With GAM, we obtain for ZnCdSn4O6 (Pm) a direction-averaged hole mass mh (harmonic mean) of 1.567 m₀. With r2SCAN+rVV10, we obtain for α-SnSe (Pnma) (+1.5% uniaxial strain along [001], other dimensions held) an average nearest-neighbor distance of 2.760 Å, a minimum first-shell coordination distance d_min of Se of 2.760 Å and a longest Se bond length in the first coordination shell of 2.774 Å. Calculations on the Al-Co compound AlCo (Pnma) (on the lattice of TiCo) with r²SCAN yield a density of electronic states g(E) within roughly 0.2 eV on either side of the Fermi level of 0.962 states/eV per atom. Calculations on tin telluride (SnTe3) (Cmcm) with vdW-DF-cx (remark: doubtful: it relaxed to a cell whose proportions differ from the given one's by over 8%) yield a calculated band gap Eg of 0.00 eV. With GGA-PBEsol, we obtain for the Mn-Fe-Pt-Co compound Mn3Fe3PtCo (P4mm) (remark: doubtful) a net magnetic moment μ of 0.71 μB/atom. Calculations on cadmium zinc oxide (CdZn3O4) (P-4m2) with r²SCAN yield a reflectance at 589 nm of 13.35 %, an index of refraction at 589 nm of 2.005, an Im(ñ) at 589 nm of 0.476, an index of refraction at 193 nm of 1.907 and an Im(ñ) at 193 nm of 0.491. With r2SCAN+D3(BJ), we obtain for Ga2SeTe (P-3m1) a mean atomic volume of 27.4 Å³ per atom. Calculations on the Zr-In compound Zr3In2 (R-3m) with GGA-PBEsol yield a density of electronic states g(E) within roughly 0.2 eV on either side of the Fermi level of 1.026 states/eV per atom. With vdW-DF2, we obtain for the Sc-Co-Cu compound Sc4CoCu3 (P4/mmm) a calculated band gap Eg of 0.00 eV. Calculations on the Ru-Sn compound Ru3Sn4 (R-3m) with GGA-PBEsol yield a mass per unit volume of 10.14 g cm⁻³, an average nearest-neighbor distance of 2.719 Å, an a-axis lattice constant of 4.513 Å and a mean Ru-site bond distance (CN = 8) of 2.762 Å. With r²SCAN, we obtain for ytterbium palladium platinum antimonide (Yb2PdPtSb2) (P-4m2) a stiffness matrix element C44 of 35.61 GPa, a ν_VRH of 0.317, a polycrystalline longitudinal elastic wave velocity vl of 3.638 km/s, a speed of sound (shear waves, polycrystal) of 1.885 km/s and a Debye temperature derived from elastic moduli of 218.8 K. With rev-vdW-DF2, we obtain for Pu3Sn (P4mm) a net magnetic moment μ of 0.00 μB/atom.